Simulation summary

MoTaS3Se (space group P3m1, no. 156), arsenic-for-selenium substitution (As_Se), 1 of 4 replaced by DFT-LDA (remark: doubtful) → density of states N(E) averaged over approximately EF ± 0.4 eV 0.501 states/eV per atom
Cr2Se3 (space group R-3, no. 148), neutral chromium-site vacancy (V_Cr) (site 3 of 3), 30-site supercell by DFT-LDA → density of states N(E) averaged over approximately EF ± 0.4 eV 0.463 states/eV per atom, electron spin polarization in an energy window around EF -0.95 %, total magnetization of the cell 1.301 μ_B, largest local spin magnetic moment μ_spin 2.986 μ_B
CoAgCu2 (space group Pmm2, no. 25), neutral carbon interstitial defect (C_i), 32-site supercell by DFT (PBEsol) → density of states N(E) averaged over approximately EF ± 0.4 eV 0.761 states/eV per atom, electron spin polarization in an energy window around EF -50.54 %, total magnetization of the cell 9.706 μ_B, largest local spin magnetic moment μ_spin 1.572 μ_B
RuAl2 (space group P4/mmm, no. 123) by DFT (PBE) → density of states N(E) averaged over approximately EF ± 0.4 eV 0.370 states/eV per atom
NbW3Se8 (space group Pmm2, no. 25) by DFT-LDA → density of states N(E) averaged over approximately EF ± 0.4 eV 0.301 states/eV per atom
SnSi4C3Ge2 (space group Cm) by AM05 → density of states N(E) averaged over approximately EF ± 0.4 eV 0.165 states/eV per atom
HfVN2 (space group P-6m2, no. 187), neutral hydrogen interstitial defect (H_i), 32-site supercell by r2SCAN meta-GGA (remark: doubtful: a missing or small moment may come from starting with too little spin, or none) → density of states N(E) averaged over approximately EF ± 0.4 eV 0.599 states/eV per atom
TiGaAl (space group I4_1md, no. 109), neutral titanium antisite on the aluminum site (Ti_Al) (next to 2 Al, 6 Ga and 4 Ti), 24-site supercell by DFT-LDA → density of states N(E) averaged over approximately EF ± 0.4 eV 0.520 states/eV per atom
NaScHgCd (space group P4mm, no. 99), neutral sodium antisite on the cadmium site (Na_Cd), 32-site supercell by DFT (PBEsol) → density of states N(E) averaged over approximately EF ± 0.4 eV 0.705 states/eV per atom
Nb2VN3 (space group P-6m2) by DFT-LDA → density of states N(E) averaged over approximately EF ± 0.4 eV 0.214 states/eV per atom
ZnGePAs (space group R3m, no. 160) by DFT (PBE) → density of states N(E) averaged over approximately EF ± 0.4 eV 0.243 states/eV per atom
WSiC2 (space group P3m1, no. 156) by DFT (PBEsol) → density of states N(E) averaged over approximately EF ± 0.4 eV 0.386 states/eV per atom
ordered Ta0.6Nb0.4C (space group R-3m, no. 166) by DFT-LDA → density of states N(E) averaged over approximately EF ± 0.4 eV 0.333 states/eV per atom
Ta5Si3 (space group Fmmm, no. 69), neutral tantalum antisite on the silicon site (Ta_Si) (10-fold site), 32-site supercell by DFT-LDA → density of states N(E) averaged over approximately EF ± 0.4 eV 0.410 states/eV per atom
Mn2P2As3Br3 (space group P31m) by rev-vdW-DF2 → density of states N(E) averaged over approximately EF ± 0.4 eV 0.258 states/eV per atom, electron spin polarization in an energy window around EF 17.03 %, largest local spin magnetic moment μ_spin 3.986 μ_B
CaAl2Si2 (space group P-3m1, no. 164), indium-for-silicon substitution (In_Si), 1 of 12 replaced by AM05 → density of states N(E) averaged over approximately EF ± 0.4 eV 0.207 states/eV per atom
InGaSe3, 2D sheet by DFT (PBE) → density of states N(E) averaged over approximately EF ± 0.4 eV 0.044 states/eV per atom
HfZrN2 (space group P4/mmm), under +1% of biaxial strain in the (001) plane by DFT (PBEsol) → density of states N(E) averaged over approximately EF ± 0.4 eV 0.307 states/eV per atom
Sr2SbVO6 (space group Fm-3m, no. 225) by r2SCAN meta-GGA (remark: doubtful) → density of states N(E) averaged over approximately EF ± 0.4 eV 0.331 states/eV per atom, electron spin polarization in an energy window around EF 100 %
B2 NiAl (space group Pm-3m, no. 221), neutral nickel-site vacancy (V_Ni), 32-site supercell by DFT (PBEsol) → density of states N(E) averaged over approximately EF ± 0.4 eV 0.422 states/eV per atom
MoO3 (space group Pm-3m, no. 221) by DFT (PBEsol) (remark: doubtful) → density of states N(E) averaged over approximately EF ± 0.4 eV 0.200 states/eV per atom
LiZn3 (space group P6_3/mmc, no. 194) by LAK → density of states N(E) averaged over approximately EF ± 0.4 eV 0.221 states/eV per atom
CaPd2Ge2 (space group I4/mmm, no. 139), hafnium-for-calcium substitution (Hf_Ca), 1 of 5 replaced by DFT (PBEsol) → density of states N(E) averaged over approximately EF ± 0.4 eV 0.525 states/eV per atom
Hf2ZrCN2 (space group I4mm) by TPSS → density of states N(E) averaged over approximately EF ± 0.4 eV 0.244 states/eV per atom
merenskyite (PdTe2), neutral hydrogen interstitial defect (H_i), 27-site supercell by DFT (PBE) → density of states N(E) averaged over approximately EF ± 0.4 eV 0.438 states/eV per atom
ordered Si1.5Ge0.5C (space group I-4m2, no. 119), phosphorus-for-germanium substitution (P_Ge), 1 of 5 replaced by DFT-LDA → density of states N(E) averaged over approximately EF ± 0.4 eV 0.138 states/eV per atom
ordered Hf0.5Ti0.5Te2 (space group P-3m1, no. 164), neutral tellurium-site vacancy (V_Te) (next to 3 Hf), 24-site supercell by PBE+D3(BJ) → density of states N(E) averaged over approximately EF ± 0.4 eV 0.513 states/eV per atom
Y2Sc2Si3 (space group P-6m2), Sb substituting for Si (8-fold site), 1 in 12 by DFT (PBEsol) → density of states N(E) averaged over approximately EF ± 0.4 eV 0.609 states/eV per atom
ordered Zr0.5Hf0.25Ti0.25GeSi (space group C2, no. 5) by MS2 → density of states N(E) averaged over approximately EF ± 0.4 eV 0.337 states/eV per atom
breithauptite (NiSb) (space group P6_3/mmc, no. 194), germanium-for-antimony substitution (Ge_Sb), 1 of 16 replaced by vdW-DF-cx → density of states N(E) averaged over approximately EF ± 0.4 eV 0.524 states/eV per atom
TiTaNbC3 (space group P3m1, no. 156), neutral titanium-site vacancy (V_Ti), 24-site supercell by MS2 → density of states N(E) averaged over approximately EF ± 0.4 eV 0.261 states/eV per atom
ordered In0.5Ga0.25Al0.25Sb (space group P3m1, no. 156), neutral antimony antisite on the gallium site (Sb_Ga), 32-site supercell by DFT (PBE) → density of states N(E) averaged over approximately EF ± 0.4 eV 0.141 states/eV per atom